Computed values

GeSe (germanium monoselenide), two-dimensional structure, -2% in-plane biaxial strain by DFT-PBE → EA 3.40 eV
ordered W$_{0.5}$Mo$_{0.5}$S$_2$, two-dimensional structure by HSE03 → EA 3.91 eV
CdPbBr$_4$, two-dimensional structure by DFT-HSE06 → EA 3.31 eV
ordered Hf$_{0.5}$Ti$_{0.5}$Se$_2$, two-dimensional structure, cell parameters taken from HfZrSe$_4$ by DFT-r2SCAN → EA 5.40 eV
InBiS$_3$, two-dimensional structure by DFT (LDA) → EA 5.09 eV
LaTe2I2, sheet by DFT-PBEsol → EA 4.56 eV
ScAsSe$_2$Te, two-dimensional structure by AM05 (remark: doubtful) → EA 4.28 eV
ZrSSe, two-dimensional structure, +1% in-plane biaxial strain by DFT-PBEsol (remark: doubtful) → EA 5.14 eV
ordered Ge$_{0.5}$Sn$_{0.5}$Se$_2$, two-dimensional structure by DFT-PBEsol → EA 5.52 eV
GeSb$_2$S$_4$, two-dimensional structure, uniaxial strain of +2.4% in the sheet plane, transverse to the shortest primitive vector, no Poisson relaxation by r2SCAN+rVV10 (remark: doubtful) → EA 5.11 eV
PtS2, sheet, +1.2% biaxial strain in its plane by HSE06@PBE → EA 4.49 eV
InGa5Te6, sheet, +2.4% biaxial strain in its plane by r2SCAN+D3(BJ) → EA 3.71 eV
Bi$_2$Te$_3$ (bismuth(III) telluride), two-dimensional structure by LAK → EA 4.37 eV
BiSbS$_3$, two-dimensional structure, +0.75% in-plane uniaxial strain perpendicular to the shortest lattice vector by DFT-PBE (remark: doubtful) → EA 5.32 eV
InSe, sheet, +4% uniaxial strain along a shortest lattice vector by DFT-HSE06 → EA 3.61 eV
Sn$_3$Ge$_5$S$_3$Se$_5$, two-dimensional structure by r2SCAN+rVV10 (remark: doubtful) → EA 3.94 eV
WTe$_2$ (tungsten telluride), two-dimensional structure, -1.6% in-plane uniaxial strain perpendicular to the shortest lattice vector by RPBE → EA 3.29 eV
Bi$_2$Sb$_4$Te$_9$, two-dimensional structure by HSE06@PBE → EA 4.23 eV
SnSe (tin(II) selenide), two-dimensional structure by DFT-r2SCAN → EA 3.56 eV
GeS, sheet by WC → EA 3.32 eV
CoCl$_2$ (cobalt dichloride), two-dimensional structure by RPBE → EA 5.75 eV
CrSBr (chromium sulfur bromide), two-dimensional structure, -2.4% in-plane uniaxial strain perpendicular to the shortest lattice vector by DFT-PBE → EA 5.25 eV
WSeTe, two-dimensional structure, +3% in-plane biaxial strain by HSE06@PBE (remark: doubtful) → EA 3.38 eV
GeBi$_2$Te$_4$, two-dimensional structure, +0.5% in-plane uniaxial strain perpendicular to the shortest lattice vector by HSE06@PBE (remark: doubtful) → EA 4.16 eV
HfSTe, sheet by r2SCAN+D3(BJ)-ATM → EA 4.59 eV
CdI$_2$ (cadmium(II) iodide), two-dimensional structure by DFT-PBE → EA 3.74 eV
BiPS$_3$, two-dimensional structure by TPSS → EA 4.78 eV
AlN (aluminum nitride), two-dimensional structure, uniaxially strained by +0.8% along a shortest lattice vector by DFT-PBE → EA 2.44 eV
GeSb2Te4, sheet by MS2 (remark: doubtful) → EA 4.67 eV
ordered GeS$_{1.5}$Se$_{0.5}$, two-dimensional structure by DFT-PBEsol (remark: doubtful) → EA 5.85 eV
ordered Hf$_{0.5}$Zr$_{0.5}$Se$_2$, two-dimensional structure, +2.4% in-plane biaxial strain by DFT-r2SCAN → EA 5.01 eV
SnHf$_3$S$_8$, two-dimensional structure by DFT-r2SCAN → EA 6.29 eV